Simulation summary

D019 Ni$_{3}$Zr [P6$_{3}$/mmc]
functional: DFT (r2SCAN)
density of states N(E) averaged over approximately E$_{F}$ ± 0.2 eV: 0.252 states/eV per atom

B2 TiRu
functional: DFT-PBEsol
D$_{calc}$: 8.749 g/cc
average nearest-neighbor distance: 2.638 angstrom
cell length a: 3.046 angstrom
average of the 8 shortest interatomic distances from the Ti site: 2.638 angstrom
experiment: a = 3.06 Å (CsCl type)